First-principles data

DFT-r2SCAN run on MnCoRhSb (F-43m) finished: bulk modulus K = 173 GPa
DFT-r2SCAN run on CaScVO4 (Pnma) finished: bulk modulus K = 170 GPa
PBEsol+DMFT at 600 K with a fixed double counting run on NiGaS2 (P-3m1), double counting: fixed, bands: pbesol, kelvin: 600 finished: magnetic-ion character at the poorer band edge in DMFT, set to 0 if gapless or if a wide band determines the gap = 0.00 %
DFT-r2SCAN run on BaSn2O5 (Pbam) finished: computed min. direct gap = 2.54 eV